DFT results

NiGa₃ (P4₂/mnm) was studied in r2SCAN, where its density equals 7.027 g/cm³, its mean distance to the nearest neighbour equals 2.363 Å, its lattice constant a equals 6.193 Å, its lattice constant c equals 6.602 Å and its mean distance from the Ni site to its 9 nearest neighbours equals 2.462 Å.
NbNO5 (P4/nmm) was studied in r2SCAN, where its density equals 4.138 g/cm³, its mean distance to the nearest neighbour equals 1.490 Å, its lattice constant a equals 6.158 Å, its lattice constant c equals 3.955 Å and its mean distance from the N site to its 4 nearest neighbours equals 1.358 Å.